Relaxed structures from a DFT study of interstitial Zn at the As core of the Lomer edge dislocation in GaAs (F-43m)

They can include metastable forms and reference structures, such as a clean host or a free molecule. Learned potentials proposed many of the starting structures, and made any amorphous part.

The defect in the dipole's cell (As280Ga280Zn, charge +2), relaxed in r2SCAN:
561
Lattice="19.9079 -20.1493 -2.0116 19.9108 20.1493 1.9971 0 0 16.0337" pbc="T T T"
Ga 19.962 -17.994 -0.011
As 22.05 -16.564 -0.01
As 18.086 -16.502 -0.011
Ga 24.421 -12.29 -0.012
Ga 20.434 -12.249 -0.009
Ga 16.542 -12.138 -0.008
Ga 12.63 -11.975 -0.006
As 26.503 -10.894 -0.018
As 18.529 -10.754 -0.008
As 22.448 -10.815 -0.011
As 10.615 -10.673 -0.005
As 14.636 -10.677 -0.006
Ga 8.636 -6.676 -0.004
Ga 12.596 -6.674 -0.006
Ga 16.492 -6.566 -0.007
Ga 20.356 -6.479 -0.01
Ga 24.356 -6.477 -0.014
Ga 28.439 -6.379 -0.025
Ga 32.582 -6.364 -0.024
As 10.615 -5.36 -0.004
As 6.732 -5.224 -0.004
As 14.501 -5.224 -0.005
As 18.349 -5.038 -0.008
As 22.307 -5.03 -0.01
As 26.336 -4.978 -0.017
As 34.703 -4.974 -0.024
As 30.509 -4.855 -0.026
Ga 9.402 -1.238 -0.005
Ga 11.834 -1.239 -0.005
Ga 5.562 -0.823 -0.003
Ga 15.675 -0.824 -0.007
Ga 1.558 -0.74 -0.005
Ga 19.684 -0.744 -0.009
Ga 23.712 -0.697 -0.014
Ga 37.358 -0.682 -0.032
Ga 27.786 -0.598 -0.034
Ga 34.927 -3.487 1.937
Ga 30.359 -3.341 1.941
As 19.579 -19.394 1.997
Ga 18.294 -15.087 1.996
Ga 22.257 -15.141 1.995
As 20.33 -13.671 1.995
As 24.344 -13.74 1.993
As 16.477 -13.515 1.998
Ga 18.523 -9.362 1.997
Ga 22.439 -9.374 1.994
Ga 26.47 -9.418 1.988
Ga 10.616 -9.331 2
Ga 14.623 -9.332 1.998
As 8.608 -8.016 2.001
As 12.623 -8.015 1.999
As 16.574 -7.933 1.998
As 20.463 -7.902 1.995
As 24.45 -7.936 1.991
As 28.496 -7.901 1.966
Ga 10.616 -4.029 2
Ga 6.852 -3.866 2
Ga 14.384 -3.865 1.999
Ga 18.151 -3.628 1.996
Ga 22.11 -3.601 1.992
Ga 26.174 -3.527 1.981
As 8.793 -2.509 1.999
As 12.44 -2.512 2
As 5.13 -2.213 2.002
As 16.106 -2.214 1.997
As 20.039 -2.149 1.996
As 24.036 -2.116 1.994
As 37.046 -2.09 1.987
As 28.15 -1.993 1.988
As 32.829 -1.991 2.004
Ga 8.185 1.909 2.001
Ga 13.051 1.907 1.998
Ga 4.059 2.098 2.002
Ga 17.178 2.095 1.996
Ga 21.188 2.145 1.995
Ga 25.121 2.215 1.992
Ga 35.938 2.234 1.985
Ga 28.789 2.688 1.989
Ga 32.259 2.7 1.99
As 10.616 3.105 1.999
As 6.242 3.466 2.001
As 14.993 3.466 1.997
As 19.096 3.582 1.996
As 23.062 3.639 1.995
As 26.767 3.935 1.993
As 34.283 3.942 1.99
As 30.52 4.285 1.989
Ga 8.594 7.709 1.999
Ga 12.634 7.709 1.998
Ga 16.717 7.858 1.997
Ga 20.711 7.895 1.995
Ga 24.601 8.006 1.994
Ga 28.512 8.172 1.993
As 10.615 9.237 1.993
As 14.633 9.26 1.992
As 18.694 9.331 1.993
As 22.614 9.393 1.994
As 26.505 9.47 1.994
Ga 24.653 13.582 1.994
Ga 16.787 13.684 1.989
Ga 20.791 13.668 1.994
As 18.84 15.122 1.991
As 22.796 15.111 1.995
Ga 19.962 -17.994 4.005
As 22.05 -16.564 4.001
As 18.086 -16.502 4.003
Ga 20.434 -12.25 4.001
Ga 24.419 -12.292 3.999
Ga 16.542 -12.138 4.003
Ga 12.63 -11.975 4.003
As 26.502 -10.894 3.998
As 18.528 -10.754 4.002
As 22.447 -10.815 3.999
As 10.615 -10.673 4.004
As 14.636 -10.677 4.002
Ga 8.636 -6.676 4.005
Ga 12.597 -6.674 4.003
Ga 16.492 -6.566 4.002
Ga 20.354 -6.482 4
Ga 24.345 -6.487 3.998
Ga 28.317 -6.502 3.997
Ga 32.606 -6.507 3.997
As 10.615 -5.36 4.004
As 6.732 -5.224 4.005
As 14.501 -5.224 4.003
As 18.349 -5.038 4.001
As 22.304 -5.029 3.999
As 26.323 -4.973 3.998
As 34.776 -4.977 3.996
As 30.46 -4.835 3.997
Zn 32.666 -3.62 3.994
Ga 9.401 -1.238 4.004
Ga 11.834 -1.239 4.004
Ga 5.563 -0.823 4.006
Ga 15.675 -0.824 4.002
Ga 1.56 -0.741 4.007
Ga 19.683 -0.744 4
Ga 23.71 -0.697 3.999
Ga 37.364 -0.671 3.995
Ga 27.782 -0.587 3.998
Ga 33.283 -0.52 3.996
As 7.753 0.53 4.006
As 13.482 0.529 4.002
As 3.687 0.695 4.008
As 17.551 0.694 4
As 21.578 0.745 4
As 25.6 0.826 4
As 35.475 0.846 3.994
As 29.273 1.351 3.997
As 31.758 1.375 3.996
Ga 10.615 4.626 4.004
Ga 6.399 4.906 4.005
Ga 14.834 4.904 4.002
Ga 18.888 5.004 4.001
Ga 22.852 5.054 4
Ga 26.68 5.308 3.998
Ga 34.373 5.316 3.995
Ga 30.525 5.583 3.997
As 8.58 6.209 4.003
As 12.652 6.208 4.002
As 16.797 6.408 4.001
As 20.814 6.474 4
As 24.665 6.63 3.999
As 28.515 6.838 3.998
As 32.534 6.84 3.996
Ga 10.605 10.718 4.004
Ga 14.655 10.729 4.001
Ga 18.711 10.766 3.998
Ga 22.623 10.784 3.999
Ga 26.52 10.814 3.998
As 16.688 12.203 3.982
As 20.681 12.246 3.999
As 24.569 12.215 3.998
As 12.63 12.254 3.967
Ga 22.999 16.522 3.998
Ga 19.047 16.551 3.989
As 21.112 18.004 4
As 19.574 -19.397 6.009
Ga 18.294 -15.087 6.008
Ga 22.257 -15.141 6.006
As 20.33 -13.671 6.006
As 24.344 -13.74 6.004
As 16.476 -13.516 6.008
Ga 18.522 -9.362 6.006
Ga 22.439 -9.374 6.004
Ga 26.47 -9.418 6.008
Ga 10.616 -9.331 6.008
Ga 14.623 -9.332 6.007
As 8.608 -8.016 6.01
As 12.622 -8.015 6.007
As 16.574 -7.933 6.007
As 20.463 -7.902 6.005
As 24.45 -7.936 6.006
As 28.496 -7.901 6.029
Ga 10.616 -4.029 6.008
Ga 6.852 -3.866 6.009
Ga 14.384 -3.865 6.008
Ga 18.151 -3.627 6.005
Ga 22.11 -3.6 6.006
Ga 26.174 -3.526 6.014
As 8.793 -2.509 6.008
As 12.439 -2.511 6.009
As 5.13 -2.213 6.011
As 16.106 -2.214 6.006
As 20.038 -2.148 6.005
As 24.036 -2.116 6.004
As 37.046 -2.09 6.002
As 28.15 -1.993 6.008
As 32.829 -1.992 5.987
Ga 8.185 1.908 6.011
Ga 13.051 1.906 6.007
Ga 4.059 2.098 6.013
Ga 17.179 2.095 6.005
Ga 21.188 2.145 6.005
Ga 25.121 2.215 6.008
Ga 35.938 2.235 6.003
Ga 28.789 2.688 6.005
Ga 32.26 2.7 6.002
As 10.616 3.104 6.008
As 6.242 3.466 6.01
As 14.993 3.465 6.007
As 19.096 3.582 6.006
As 23.062 3.638 6.005
As 26.767 3.935 6.003
As 34.283 3.942 6.001
As 30.52 4.285 6.004
Ga 8.589 7.705 6.009
Ga 12.634 7.702 6.008
Ga 16.721 7.855 6.006
Ga 20.712 7.894 6.005
Ga 24.602 8.006 6.003
Ga 28.512 8.172 6.003
As 10.614 9.229 6.008
As 14.633 9.254 6.007
As 18.695 9.331 6.006
As 22.614 9.393 6.004
As 26.505 9.47 6.003
Ga 16.891 13.588 6.007
Ga 24.654 13.581 6.003
Ga 20.8 13.661 6.005
As 18.851 15.129 6.006
As 22.798 15.113 6.005
Ga 34.926 -3.488 6.055
Ga 30.359 -3.342 6.052
Ga 19.96 -17.996 8.014
As 22.05 -16.564 8.01
As 18.082 -16.507 8.01
Ga 24.421 -12.29 8.009
Ga 20.435 -12.249 8.01
Ga 16.541 -12.139 8.012
Ga 12.63 -11.975 8.013
As 26.504 -10.893 8.014
As 18.528 -10.754 8.011
As 22.448 -10.815 8.009
As 10.615 -10.672 8.013
As 14.636 -10.677 8.011
Ga 8.636 -6.675 8.014
Ga 12.596 -6.674 8.011
Ga 16.492 -6.565 8.011
Ga 20.356 -6.479 8.009
Ga 24.357 -6.477 8.01
Ga 28.439 -6.378 8.02
Ga 32.582 -6.364 8.017
As 10.615 -5.359 8.013
As 6.731 -5.224 8.014
As 14.501 -5.224 8.012
As 18.349 -5.038 8.009
As 22.307 -5.029 8.009
As 26.336 -4.978 8.012
As 34.703 -4.974 8.017
As 30.509 -4.855 8.02
Ga 9.401 -1.238 8.013
Ga 11.834 -1.239 8.013
Ga 5.562 -0.823 8.016
Ga 15.675 -0.824 8.011
Ga 1.558 -0.74 8.02
Ga 19.684 -0.744 8.01
Ga 23.712 -0.697 8.012
Ga 37.358 -0.682 8.021
Ga 27.787 -0.598 8.03
As 7.753 0.53 8.015
As 13.482 0.529 8.011
As 3.686 0.695 8.017
As 17.551 0.694 8.009
As 21.579 0.744 8.009
As 25.605 0.823 8.012
As 35.46 0.83 8.005
As 29.276 1.342 8.006
As 31.765 1.345 7.995
Ga 10.615 4.626 8.013
Ga 6.399 4.906 8.015
Ga 14.834 4.904 8.011
Ga 18.887 5.004 8.01
Ga 22.851 5.054 8.01
Ga 26.68 5.308 8.009
Ga 34.372 5.315 8.007
Ga 30.525 5.585 8.009
As 8.58 6.209 8.015
As 12.652 6.208 8.014
As 16.797 6.408 8.012
As 20.814 6.474 8.01
As 24.665 6.63 8.008
As 28.515 6.839 8.008
As 32.535 6.84 8.005
Ga 10.604 10.718 8.013
Ga 14.655 10.729 8.014
Ga 18.711 10.766 8.014
Ga 22.623 10.783 8.009
Ga 26.521 10.814 8.008
As 16.688 12.204 8.032
As 20.681 12.246 8.012
As 24.569 12.215 8.008
As 12.63 12.254 8.049
Ga 22.998 16.522 8.011
Ga 19.047 16.551 8.023
As 21.112 18.005 8.01
Ga 33.278 -0.568 8.085
As 19.566 -19.402 10.014
Ga 18.293 -15.088 10.013
Ga 22.258 -15.14 10.013
As 20.33 -13.672 10.013
As 24.345 -13.74 10.013
As 16.475 -13.519 10.015
Ga 18.524 -9.361 10.014
Ga 22.444 -9.37 10.012
Ga 26.486 -9.398 10.013
Ga 30.52 -9.4 10.011
Ga 10.616 -9.329 10.017
Ga 14.624 -9.331 10.015
As 8.608 -8.015 10.018
As 12.623 -8.014 10.016
As 16.575 -7.932 10.015
As 20.465 -7.901 10.013
As 24.455 -7.933 10.013
As 28.503 -7.877 10.014
Ga 10.617 -4.029 10.017
Ga 6.851 -3.865 10.018
Ga 14.385 -3.864 10.016
Ga 18.154 -3.627 10.014
Ga 22.117 -3.598 10.013
Ga 26.199 -3.518 10.015
Ga 34.855 -3.51 10.02
Ga 30.494 -3.344 10.018
As 8.793 -2.51 10.017
As 12.44 -2.512 10.017
As 5.128 -2.213 10.02
As 16.108 -2.214 10.014
As 20.042 -2.149 10.013
As 24.046 -2.118 10.013
As 37.01 -2.114 10.011
As 28.203 -2.02 10.014
As 32.834 -2.034 10.019
Ga 8.185 1.909 10.019
Ga 13.051 1.907 10.015
Ga 4.059 2.098 10.021
Ga 17.178 2.096 10.014
Ga 21.188 2.146 10.014
Ga 25.121 2.213 10.017
Ga 35.934 2.223 10.018
Ga 28.791 2.683 10.012
Ga 32.261 2.682 10.011
As 10.616 3.105 10.018
As 6.242 3.467 10.02
As 14.992 3.466 10.016
As 19.096 3.582 10.015
As 23.063 3.638 10.014
As 26.769 3.932 10.011
As 34.281 3.933 10.008
As 30.526 4.275 10.007
Ga 8.593 7.709 10.019
Ga 12.634 7.709 10.018
Ga 16.717 7.858 10.017
Ga 20.71 7.895 10.015
Ga 24.601 8.006 10.013
Ga 28.513 8.172 10.013
As 10.615 9.237 10.024
As 14.633 9.26 10.023
As 18.694 9.331 10.02
As 22.614 9.393 10.013
As 26.505 9.47 10.013
Ga 24.653 13.583 10.012
Ga 16.787 13.685 10.025
Ga 20.791 13.669 10.017
As 18.839 15.122 10.02
As 22.795 15.112 10.014
Ga 19.96 -17.996 12.013
As 22.05 -16.565 12.016
As 18.082 -16.507 12.016
Ga 24.425 -12.286 12.015
Ga 20.436 -12.248 12.016
Ga 16.542 -12.138 12.017
Ga 12.63 -11.975 12.019
As 26.507 -10.887 12.014
As 18.529 -10.754 12.018
As 22.449 -10.814 12.015
As 10.615 -10.672 12.02
As 14.636 -10.677 12.018
Ga 8.636 -6.675 12.022
Ga 12.597 -6.673 12.02
Ga 16.493 -6.565 12.019
Ga 20.359 -6.478 12.017
Ga 24.363 -6.472 12.015
Ga 28.454 -6.375 12.014
Ga 32.583 -6.365 12.013
As 10.616 -5.36 12.021
As 6.731 -5.224 12.022
As 14.502 -5.224 12.02
As 18.35 -5.038 12.017
As 22.309 -5.029 12.016
As 26.344 -4.977 12.014
As 34.704 -4.975 12.013
As 30.518 -4.848 12.014
Ga 9.401 -1.238 12.021
Ga 11.834 -1.239 12.021
Ga 5.561 -0.823 12.023
Ga 15.675 -0.824 12.018
Ga 1.554 -0.739 12.024
Ga 19.685 -0.744 12.017
Ga 23.716 -0.696 12.016
Ga 37.343 -0.688 12.011
Ga 27.803 -0.61 12.015
Ga 33.25 -0.602 12.012
As 7.753 0.53 12.023
As 13.482 0.529 12.019
As 3.684 0.695 12.025
As 17.552 0.694 12.018
As 21.58 0.744 12.017
As 25.613 0.818 12.017
As 35.443 0.821 12.011
As 29.279 1.341 12.014
As 31.768 1.342 12.013
Ga 10.616 4.629 12.022
Ga 6.401 4.908 12.023
Ga 14.833 4.907 12.02
Ga 18.886 5.005 12.019
Ga 22.85 5.055 12.018
Ga 26.681 5.306 12.015
Ga 34.371 5.31 12.012
Ga 30.53 5.576 12.013
As 8.581 6.212 12.024
As 12.652 6.212 12.023
As 16.796 6.41 12.021
As 20.813 6.475 12.019
As 24.666 6.629 12.016
As 28.519 6.833 12.015
As 32.535 6.838 12.013
Ga 14.647 10.758 12.021
Ga 18.698 10.78 12.02
Ga 22.62 10.786 12.017
Ga 26.519 10.816 12.016
As 16.685 12.22 12.021
As 20.678 12.248 12.019
As 24.568 12.216 12.016
As 12.63 12.281 12.024
Ga 22.994 16.523 12.019
Ga 19.032 16.557 12.024
As 21.106 18.003 12.019
As 19.574 -19.397 14.019
Ga 18.294 -15.086 14.018
Ga 22.257 -15.141 14.019
As 20.33 -13.671 14.02
As 24.345 -13.74 14.018
As 16.476 -13.516 14.022
Ga 18.524 -9.361 14.022
Ga 22.443 -9.37 14.019
Ga 26.486 -9.398 14.016
Ga 30.52 -9.4 14.017
Ga 10.616 -9.331 14.025
Ga 14.624 -9.332 14.023
As 8.608 -8.016 14.026
As 12.623 -8.015 14.024
As 16.575 -7.933 14.023
As 20.464 -7.901 14.02
As 24.454 -7.933 14.017
As 28.503 -7.878 14.013
Ga 10.616 -4.029 14.025
Ga 6.851 -3.865 14.025
Ga 14.385 -3.865 14.024
Ga 18.154 -3.627 14.021
Ga 22.117 -3.598 14.019
Ga 26.199 -3.518 14.014
Ga 34.855 -3.51 14.006
Ga 30.494 -3.344 14.009
As 8.793 -2.51 14.025
As 12.44 -2.512 14.025
As 5.128 -2.213 14.027
As 16.107 -2.214 14.022
As 20.042 -2.149 14.021
As 24.046 -2.118 14.019
As 37.01 -2.114 14.012
As 28.203 -2.02 14.015
As 32.834 -2.034 14.006
Ga 8.185 1.909 14.027
Ga 13.05 1.908 14.023
Ga 4.059 2.098 14.028
Ga 17.178 2.096 14.021
Ga 21.188 2.145 14.02
Ga 25.121 2.213 14.016
Ga 35.934 2.223 14.004
Ga 28.791 2.683 14.016
Ga 32.261 2.682 14.015
As 10.617 3.105 14.025
As 6.242 3.466 14.027
As 14.992 3.466 14.023
As 19.096 3.582 14.022
As 23.063 3.638 14.02
As 26.769 3.932 14.019
As 34.281 3.933 14.017
As 30.526 4.275 14.02
Ga 8.596 7.717 14.026
Ga 12.634 7.718 14.025
Ga 16.714 7.866 14.023
Ga 20.707 7.899 14.022
Ga 24.6 8.007 14.019
Ga 28.513 8.172 14.016
As 10.616 9.246 14.025
As 14.631 9.269 14.024
As 18.691 9.337 14.023
As 22.613 9.394 14.02
As 26.505 9.47 14.018
Ga 24.652 13.584 14.02
Ga 16.779 13.682 14.024
Ga 20.787 13.672 14.022
As 18.835 15.122 14.022
As 22.795 15.112 14.021
Ga 33.278 -0.568 15.939
As 7.754 0.53 16.031
As 13.481 0.529 16.027
As 3.686 0.695 16.032
As 17.551 0.694 16.025
As 21.579 0.744 16.024
As 25.604 0.823 16.021
As 35.461 0.83 16.017
As 29.276 1.342 16.023
As 31.765 1.345 16.031
Ga 10.616 4.629 16.028
Ga 6.401 4.908 16.03
Ga 14.833 4.907 16.027
Ga 18.886 5.005 16.025
Ga 22.851 5.054 16.024
Ga 26.679 5.308 16.021
Ga 34.372 5.314 16.017
Ga 30.525 5.585 16.018
As 8.581 6.211 16.028
As 12.652 6.212 16.026
As 16.796 6.41 16.025
As 20.813 6.475 16.024
As 24.665 6.63 16.023
As 28.514 6.839 16.021
As 32.535 6.84 16.02
Ga 14.647 10.758 16.028
Ga 18.699 10.78 16.026
Ga 22.62 10.786 16.024
Ga 26.52 10.815 16.023
As 16.685 12.22 16.026
As 20.679 12.248 16.025
As 24.568 12.215 16.023
As 12.63 12.281 16.026
Ga 22.994 16.523 16.024
Ga 19.032 16.557 16.021
As 21.106 18.003 16.024
